With G0W0@ωB97X-D3(BJ)//ωB97X-D3(BJ), we obtain for gaseous Si(NMe2)3(NEtMe) (name: tris(dimethylamino)(ethylmethylamino)silane) (remark: not checked against measurements) a binding energy of occupied level 18 counted down from the HOMO, degenerate levels counted once of 20.9 eV, a binding energy of occupied level 19 counted down from the HOMO, degenerate levels counted once of 21.6 eV, a binding energy of occupied level 20 counted down from the HOMO, degenerate levels counted once of 22.6 eV, a binding energy of occupied level 21 counted down from the HOMO, degenerate levels counted once of 23.7 eV, a binding energy of occupied level 22 counted down from the HOMO, degenerate levels counted once of 27.2 eV and a binding energy of occupied level 23 counted down from the HOMO, degenerate levels counted once of 27.9 eV.